According to PBEsol, perovskite SrZrO3 with 1 W for Zr and 1 Sr vacancy in 8 formula units (lowest arrangement found, stress-free, space group P1, pseudocubic axes a ≤ b ≤ c, single domain at 0 K and fixed strain) (remark: not checked against measurements; the cell is polar, so this may be a frozen ferroelectric's response) has an a-axis relative permittivity between −1 and +1 MV/cm of 55.1, a change in a-axis polarization from 0 to 1 MV/cm for the field polarity with the smaller response of 4.36 μC cm⁻², an energy-storage density W at E = 1 MV/cm (E ∥ a, stiffer sense) of 2.07 J/cm³, a P(1 MV/cm) − P(0) along a in the softer sense of 5.21 μC cm⁻² and a capacitive energy density at an a-axis electric field of 1 MV/cm with the softer polarity of 2.61 J/cm³. According to r²SCAN on HSE06 geometries, a vanadium-for-Ga substitution in gallium arsenide (GaAs) (charge 0, spin 1, about Td symmetry, nucleus: Ga with 4 As at 2.45 to 2.46 Å, 4.02 Å from the atom with the most spin, mean of 12 alike) (remark: the isotropic part lacks core polarization; in a test radical the isotropic part was over 25% off the all-electron value) has a ⁶⁹Ga isotropic hyperfine coupling of 33.1 MHz and a Ga-69 dipolar hyperfine constant A_dip (A∥ = A_iso + 2A_dip) of 1.06 MHz. At the HSE06 on r²SCAN+rVV10 geometries level, Sr-doped tetragonal (P42/nmc) Hf0.5Zr0.5O2 with Sr on 6.25% of cation sites and compensating vacancies on 3.12% of O sites (film constrained in plane to the (001) net of the polar phase, biaxially strained by -2%, own lowest-energy orientation, alloy modeled by one Hf15Zr15Sr2O62 SQS) (remark: not checked against measurements; the tetragonal cell is distorted, and is tetragonal only on average) shows a highest occupied level relative to that of the polar Pca2_1 film, aligned at the anions of 0.02 eV and a CBO with respect to the polar Pca21 film, aligned at the anions of 0.31 eV. At the HSE06 on r²SCAN geometries level, an O atom (bonded to 2 Ga and 1 Zn; 3.31 Å from the defect) at an O vacancy holding two H (charge +2; as one H on metal and a hydroxyl; the missing O was bonded to 3 Ga; nearest metals Ga at 1.5 Å, Zn at 2.9 Å, Ga at 3.0 Å, Ga at 3.0 Å and Ga at 3.0 Å) in amorphous phase of In-Ga-Zn-O with 1:4:1 cation stoichiometry (remark: such values missed their lab check; a learned potential made the glass; includes a lasting rearrangement of the glass) shows a ¹⁷O quadrupolar coupling constant C_Q of 5.66 MHz.